Simulation summary

- amorphous InGaZnO4, In atom (with a share of the trapped electrons; neighbours O at 2.17, 2.28 and 2.34 Å; nearest metal In at 2.97 Å; 3.02 Å from the defect) at interstitial H (charge -1; as a hydroxyl; nearest metals Ga at 2.5 Å, Ga at 2.5 Å, Ga at 2.8 Å, Ga at 2.9 Å and In at 3.0 Å): r²SCAN (remark: a learned potential made the glass; metals trap two of the electrons, and in HSE06 such forms are almost never as stable as charge +1; includes a lasting rearrangement of the glass) number of s electrons gained within the atom's sphere on introducing the defect 0.21
- dissociation of adsorbed Al(CH3CH(CH2)CH3)2Br into adsorbed Al(CH3CH(CH2)CH3)2 and Br on Al-terminated Al3Ti(110): harmonic transition-state theory on r²SCAN+rVV10//rev-vdW-DF2 (remark: the same calculation in rev-vdW-DF2 missed its lab check on barriers) 200 °C forward rate constant, log10(k/s⁻¹) 11.7, 300 °C forward rate constant, log10(k/s⁻¹) 11.8, 400 °C forward rate constant, log10(k/s⁻¹) 11.9, log10 of the site-normalized backward rate constant in s⁻¹ at unit coverages, 300 °C 10.6, log10 of the reactive uptake coefficient per gas-surface collision at T = 300 °C 0.0
- Mo (110), bare, reaction MoOCl4 → MoOCl3* + Cl* at a full inhibitor layer of (dimethylamino)trimethylsilane (bound by SiMe3(NMe2) → SiC5H14N* + ½ H2; 2.0 per nm²), less one molecule per cell,, 1.54 nm² cell, gas at 10 Pa: transition-state theory on optB88-vdW//r²SCAN+rVV10 (remark: not checked against measurements; an upper limit; with estimated vibrations) log10 of the site-normalized net reaction rate in s⁻¹ at 250 °C, with competing channels neglected 4.2, log10 of the site-normalized net reaction rate in s⁻¹ at 400 °C, with competing channels neglected 4.1, log10 of the site-normalized net reaction rate in s⁻¹ at 550 °C, with competing channels neglected 4.1
- Si(100)-(2×1):H with one H on each dimer atom, etch step H2O2(g) → H2O (near the surface, with no covalent bond to it) + O (on its neighbour Si), with the surface's Si-Si parted (the first reaction of H2O2 near the C-Si dimer bond of (*Si)2(*SiH)CH; C in place of the reacting Si atom), 1.18 nm² cell: RPBE//r²SCAN+rVV10 (remark: r2SCAN+rVV10 missed its lab check on barriers; another bond may react more easily) E_a from the adsorbed state 0.60 eV, energy of the TS referenced to the separated reactants 0.68 eV, reverse activation energy 2.09 eV, largest cumulative energy rise between any state and a later one on the reaction pathway 0.68 eV